Computed values

According to DFT (PBEsol), interstitial H in zinc-blende ZnSe in F-43m (in the lowest form on its migration path) (remark: not checked against measurements) has a relaxation volume of the defect with charge +1, electron chemical potential at the VBM of 14.9 Å3 and an Ω_rel for q = +1 with E_F at the conduction-band minimum of 24.7 Å3.
According to ωB97M-V/SMD//B3LYP-D4, ethylenediamine-assisted hydrolysis of the Si–Ge bond in Si(GeH₃)(OH)₂-GeH₃ (SiGe cluster model) in aqueous solution (microsolvated by 3 extra waters, 1 mol/L etchant, associative route) (remark: this method missed its lab check) has an electronic energy of the exit-channel complex relative to the separated-reactant asymptote of -149.3 kJ/mol.
At the transition-state theory on ωB97M-V//r²SCAN+rVV10 level, the reaction O-WF5* + NH3 → O-WF4(NH2)* + HF (co-reactant's ligand exchange; following O-H* + WF6 → O-WF5* + HF; the grafted W is bonded to one O of the surface) on α-cristobalite SiO2(101) with 4.9 single silanols per nm² (1.63 nm² cell) (remark: r2SCAN+rVV10 missed its lab check on barriers; a higher saddle may lie on the way; a lower path may exist; the products lie above the transition state) shows a log10(k/s⁻¹) from the adsorbed state at 300 °C of 2.2 and a log10(k/s⁻¹) from the adsorbed state at 400 °C of 3.8.
At the r2SCAN meta-GGA level, O_i in a-In-Zn-O (In:Zn = 1:3) (charge 0, as a peroxide ion, with O bonded to Zn at 2.00 Å, Zn at 2.08 Å, Zn at 2.22 Å, and O bonded to Zn at 2.04 Å, In at 2.13 Å, Zn at 2.13 Å) (remark: a learned potential made the glass) shows a r(O–O) of 1.513 Å, a harmonic frequency of the defect's highest localized mode with the host clamped of 808 cm-1 and a mean QTAIM charge of those O atoms of -0.72 e.
According to RPBE on r²SCAN geometries, 1/3[11-20](0001) slip in TiSi₂ (titanium disilicide) in P6₂22 (interplanar spacing 2.19 Å at the slip plane) (remark: not checked against measurements) has an unstable SFE with both in-plane and out-of-plane relaxation of 1212 mJ/m².
According to r²SCAN+rVV10, the reaction Al-O + H2O → Al-OH + H-O of one molecule with one Al-O bond in Al₂SiO₅ in the amorphous state (at one 1.7 Å bond picked for a low transition state and for a low product, with the attacked Al bonded to 4 O, and the leaving O to 2 Al at an angle of 126° to the bond, at the transition state) (remark: a learned potential made the glass; other bonds change too; the attacked bond doesn't fully break) has a Bader charge on Al at the site of attack of 2.49 e, a Bader effective charge of the departing O atom of -1.56 e, a q_Bader(O of the molecule) of -1.42 e and a Bader charge of the transferred hydrogen of 0.65 e.
At the PBEsol (partly with r²SCAN force constants) + T-matrix and Boltzmann transport level, Pb_Si in 3C-silicon carbide (charge state q = 0) (remark: the same calculation in r2SCAN missed its lab check; rough, as it's largely extrapolated to long waves; from a small supercell, whose images affect the defect strongly) shows a k_L (300 K, defect conc. 1e21 cm⁻³) of 43.0 W m-1 K-1.
According to r²SCAN-D4//ωB97X-D3(BJ), gaseous C3F3 (name: trifluoropropargyl radical) (remark: this method's mean absolute error is over its lab check's limit) has an adiabatic electron affinity of 1.83 eV.
At the B2GP-PLYP-D3(BJ)//ωB97X-D3(BJ) level, dissociative electron capture by gaseous ZnCl₂(CO) to form the ZnCl₂⁻ anion and neutral CO (remark: not checked against measurements) shows an E_th (thermochemical, 0 K) of -0.91 eV.
According to DD-r²SCAN, interstitial O in diamond cubic Si in Fd-3m (in its lowest form at each charge) has an algebraically smallest eigenvalue of P_ij, the elastic dipole tensor, in the 0 charge state (positive if the crystal expands) of 2.4 eV, an intermediate eigenvalue of the elastic dipole tensor in charge state 0 (positive for lattice expansion) of 2.4 eV and a largest principal value of the elastic dipole tensor in charge state 0 (positive for lattice expansion) of 18.0 eV.
According to HSE06 on r²SCAN+rVV10 geometries, the 180° wall between polar domains on the (11-20) plane of wurtzite BeO (inversion domain boundary of armchair type, +4% equibiaxial strain ⊥ c) (remark: not checked against measurements) has a domain wall formation energy (DWE) of 196.8 mJ/m² and a ΔE‡ for a one-step displacement of the whole domain wall, per wall area of 250.0 mJ/m².
According to one-shot HSE06 on r²SCAN+rVV10 orbitals and geometries, an unsupported 6-cation-layer (001) slab cleaved from ferroelectric o-HfO₂ (Pca21) (polar direction [001], H₂O taken up on top and bottom (1 each per 26 Å² cell), faces identified by the polarization of the freshly cut slab) (remark: the same calculation in r2SCAN+rVV10 missed its lab check; the film left that phase as it relaxed, and what it became depends on the search; rough, as the bare film leaves this phase) has a [E(slab + n H₂O) − E(bare slab) − n E(H₂O)]/n of -1.141 eV.
According to ωB97M-V//ωB97X-D3(BJ), the gas-phase dissociation TaF5(py)⁺ → TaF4(py)⁺ + F (py: pyridine) (remark: not checked against measurements) has a dissociation energy D_0 of 2.06 eV.
At the ωB97M-V with measured sublimation enthalpies level, the reaction IrF6(g) + 2 NH3(g) → Ir(s) + N2(g) + 6 HF(g) (remark: this method missed its lab check) shows a reaction enthalpy at 298 K of -6.31 eV.
At the r²SCAN+rVV10 level, Pca2₁ Hf₀.₅Zr₀.₅O₂ with 6.25% Si on the cation sites (-2% biaxially strained (001) film, disorder represented by a single Hf₁₅Zr₁₅Si₂O₆₄ SQS, concerted polarization flip, polar and spacer layers exchanging roles) (remark: this method missed its lab check; real films switch at far lower fields) shows an intrinsic coercive field from max. dE/dP along the path, forward switching of 8.2 MV/cm and a backward intrinsic coercive field (maximum-slope estimate from the switching path) of 9.4 MV/cm.
At the B3LYP-D4/C-PCM with 12 explicit outer waters level, aqueous [Ti(OH)2(H2O)4]⁺ (octahedral, doublet) shows an average Ti–O distance to the hydroxo ligands of 1.951 Å, a Ti–water bond distance (avg.) of 2.177 Å, a mean count of donated hydrogen bonds to outer-sphere water of 9.3 and a mean number of H-bonds accepted by the solute from the outer waters of 4.3.
According to optB88-vdW//rev-vdW-DF2, NO-covered Si-terminated TaSi₂(10-12) (periodic surface cell of 1.53 square nanometres) (remark: not checked against measurements; the surface itself rearranges) has a mean adsorption energy (per adsorbate, negative for favorable adsorption) at a surface density of 0.7 nm⁻² of -3.00 eV, a mean adsorption energy (per adsorbate, negative for favorable adsorption) at a surface density of 2.6 nm⁻² of -2.83 eV, a mean adsorption energy (per adsorbate, negative for favorable adsorption) at a surface density of 3.9 nm⁻² of -2.71 eV and a mean adsorption energy (per adsorbate, negative for favorable adsorption) at a surface density of 7.9 nm⁻² of -2.47 eV.
At the ωB97M-V//ωB97X-D3(BJ) level, gaseous Cu(OH)(dmap) (name: (1-dimethylamino-2-propoxo)(hydroxo)copper) (remark: not checked against measurements; the double hybrid and the other functionals disagree) shows an electron affinity at the fixed neutral geometry of 0.93 eV, an adiabatic electron affinity EA_ad (anion undergoes rearrangement) of 1.78 eV and a vertical detachment energy of the rearranged negative ion of 3.14 eV.
At the DFT (PBEsol) level, a surface step running in the [010] direction on the (100) facet with aluminum termination of RuAl (ruthenium aluminide) in Pm-3m (unreconstructed, one layer high, from the vicinal (401) surface with terraces 11.9 Å wide, second lowest-energy edge termination in PBEsol at midway chemical potentials, whose least coordinated atom is Al with 8 neighbours, with 0.5 fewer Al atoms per period than the crystal and its terraces would have, for the Ru atom with 10 neighbours within 3.09 Å) shows an atomic shift from the bulk-truncated position perpendicular to the vicinal plane (positive toward the vacuum) of -0.04 Å, an average relative bond-length change Δd/d_bulk of -1.5 % and a mean energy of the filled d states (E_F set to zero) of -1.96 eV.
According to r²SCAN+rVV10//rev-vdW-DF2, H2 adsorbed on Rh(111) precovered with 4.0 Cl per nm² (1.01 nm² cell) (remark: the same calculation in rev-vdW-DF2 missed its lab check on clean surfaces; it may split as it lands; the slab's lower magnetic state isn't used) has a coverage-induced change in adsorption energy from the clean surface (positive if weaker) of 0.13 eV.
At the r2SCAN meta-GGA level, an O atom (bonded to 4 In; 2.82 Å from the defect) at interstitial H (charge -1; as H on metal; nearest metals In at 1.8 Å, Ga at 2.3 Å, Ga at 2.9 Å, In at 3.0 Å and Ga at 3.2 Å) in amorphous In-Ga oxide (In:Ga = 1:1) (remark: not checked against measurements; a learned potential made the glass; usually not the lowest form at this charge; without the cell's charged background, about 0.2 eV higher per unit of positive charge; with the core hole its sign may differ) shows an O 1s binding energy shift in the initial-state approximation, relative to the O mean in the pristine film of -0.22 eV and an initial-state contribution to the O 1s binding energy shift, referenced to the same atom with no defect present of -0.36 eV.
According to r²SCAN-D4/SMD//B3LYP-D4, the aqueous reaction HOCl + SiH(SiH3)3 → HCl + Si(OH)(SiH3)3 (undissociated molecules at 1 mol/L in pure water, no explicit solvent) (remark: checked against only a few measurements) has a Gibbs free energy of reaction at 25 °C of -306.1 kJ/mol.
At the CCSD(T)//PBE0-D3(BJ) level, the gas-phase reaction LaCp2(NCO) → LaCp2 + NCO (remark: not checked against measurements; a large T1 diagnostic) shows a bond dissociation enthalpy (BDE) at 298 K of 517.2 kJ/mol.
According to r2SCAN meta-GGA, an O atom (bonded to 1 Ga and 3 Zn; 3.22 Å from the defect) at an O vacancy holding one H (charge -1; as H on metal; the missing O was bonded to 2 In and 1 Ga; nearest metals Zn at 1.5 Å, In at 1.9 Å, Zn at 2.1 Å, Zn at 2.6 Å and Ga at 3.0 Å) in amorphous InGaZnO₄ generated with a cooling rate of 270 K/ps (remark: such values missed their lab check; a learned potential made the glass; metals trap two of the electrons, and in HSE06 such forms are almost never as stable as charge +1; includes a lasting rearrangement of the glass) has a nuclear quadrupole coupling constant C_Q of ¹⁷O of -2.32 MHz and a quadrupole asymmetry parameter η of 0.31.
At the RPBE//r²SCAN+rVV10 level, an inhibitor layer of N,N-dimethylaniline (bound by PhNMe2 → C8H10N* + ½ H2) on pristine W(110) (1.48 nm² periodic slab model) (remark: r2SCAN+rVV10 missed its lab check on layers' densities and losses) shows a saturation uptake per unit area, until sites run out or further molecules gain over 2.0 eV less than the first of 2.0 molecules per nm².
At the detailed balance with unit sticking on optB88-vdW//rev-vdW-DF2 level, Mo(111) slab with adsorbed atomic F (remark: the same calculation in rev-vdW-DF2 missed its lab check on binding energies) shows a log10(k_d/s⁻¹) for desorption at 200 °C of -42.5, a log10(k_d/s⁻¹) for desorption at 300 °C of -32.6 and a log10(k_d/s⁻¹) for desorption at 400 °C of -25.7.
At the RPBE//rev-vdW-DF2 level, the reaction of Al(CH₃)* with H* forming Al* and CH₄* on Al/Sc-terminated Al₃Sc(111) shows a transition-state energy relative to the separately adsorbed reactants of 2.08 eV.
At the HSE06 hybrid DFT level, the Li_Ga–O_N center in wurtzite gallium nitride (ground-state structure at each charge state q) (remark: not checked against measurements) shows a P_min (q = +1, E_F at VBM), lowest principal value of the elastic dipole tensor P_ij (P > 0 for expansion) of 0.8 eV, an intermediate principal value of the elastic dipole tensor (positive = expansive) for charge state +1, Fermi level at the VBM of 3.8 eV and a P_max(q = +1, E_F = E_VBM), largest eigenvalue of the elastic dipole tensor (positive = expansion) of 8.1 eV.
According to rev-vdW-DF2, W in place of one Cu atom 3.6 Å below the Cu(100) surface (remark: this method missed its lab check on pure metals) has a W_Cu defect formation energy with chemical potentials from solid W and solid Cu of 2.13 eV and a seg. energy (ref. like site at depth 5.4 Å, negative favors this site) of 0.12 eV.
According to r2SCAN meta-GGA, an In atom (neighbours O at 2.14, 2.16, 2.17, 2.25, 2.25 and 2.29 Å; nearest metal In at 3.08 Å; 2.72 Å from the defect) at interstitial H (charge +1; as a hydroxyl; nearest metals In at 2.6 Å, In at 2.7 Å, In at 2.7 Å, In at 2.8 Å and In at 3.0 Å) in amorphous In-Zn oxide (In:Zn = 5:1) (remark: not checked against measurements; a learned potential made the glass; without the cell's charged background, about 0.2 eV higher per unit of positive charge; with the core hole its sign may differ) has an In 1s binding energy shift in the initial-state approximation, relative to the In mean in the pristine film of 0.35 eV and an initial-state contribution to the In 1s binding energy shift, referenced to the same atom with no defect present of 0.33 eV.
At the r²SCAN+rVV10 level, a surface O atom (bonded to H and 2 La; accepting an H bond from O; level with the surface's top heavy atom) of hydroxylated hexagonal La₂O₃(0001) surface at a coverage of 10.0 OH nm⁻² (remark: one of several forms of this termination; the surface is metastable, as it has a lower form) shows a r(O-H) of 0.96 Å, a shortest O-La bond distance of 2.48 Å, a maximum O–La bond length of 2.50 Å and a H-to-acceptor distance in the hydrogen bond received from oxygen of 2.12 Å.
According to r²SCAN-D4//ωB97X-D3(BJ), gaseous IrCp(SMe2) (name: (cyclopentadienyl)(dimethyl sulfide)iridium) (remark: not checked against measurements) has a VDE of the anion of 0.88 eV.